According to HSE06 hybrid DFT, a Na-on-Hf substitution in monoclinic HfO2 (space group P21/c) (net spin 1 μB at charge 0 and 0 μB at charge -1, in a metastable form at charge -1) (remark: the carrier changes its orbital on the way; one vibration describes it poorly; the host also self-traps holes; such barriers missed their lab check, and real ones can be far lower) has a Marcus capture barrier (hole capture at charge -1) of 0.00 eV. At the HSE06 hybrid DFT level, a C-vacancy complex (C(Si)–V(Si)) in diamond cubic Si (space group Fd-3m) (net spin 1 μB at charge +1 and 0 μB at charge 0) (remark: the spin is unsure; may be a broken-symmetry spin state; the carrier changes its orbital on the way; such barriers missed their lab check, and real ones can be far lower) shows a Marcus capture barrier (electron capture at charge +1) of 0.74 eV, a classical capture barrier from the configuration-coordinate curves (hole capture at charge 0) of 0.03 eV and a Marcus capture barrier (hole capture at charge 0) of 0.00 eV. According to HSE06 hybrid DFT, Te on O's site in alpha-quartz SiO2 (space group P3221) (net spin 2 μB at charge +2 and 1 μB at charge +1, in a metastable form at charge +2) (remark: the carrier changes its orbital on the way; one vibration describes it poorly; such barriers missed their lab check, and real ones can be far lower) has a Marcus capture barrier (electron capture at charge +2) of 2.13 eV, a classical capture barrier from the configuration-coordinate curves (hole capture at charge +1) of 0.11 eV and a Marcus capture barrier (hole capture at charge +1) of 0.01 eV. According to DD-r2SCAN, the Mg-vacancy pair (Mg(Si)–V(C)) in 4H-CSi (space group P63mc) (on the hexagonal site of C and the quasi-cubic site of Si, net spin 0 μB at charge 0 and 1 μB at charge -1) (remark: such barriers missed their lab check, and real ones can be far lower) has a Marcus capture barrier (electron capture at charge 0) of 0.25 eV and a Marcus capture barrier (hole capture at charge -1) of 1.87 eV.